r2SCAN+rVV10 gives C20H18F4N2NiO6 [P-1] a volume of 9.8 Å3/atom.
DFT-r2SCAN predicts that TiGe [Cmcm] has a R at λ = 450 nm of 40 %, a R at λ = 550 nm of 46 %, a R at λ = 633 nm of 53 % and a R at λ = 650 nm of 54 %.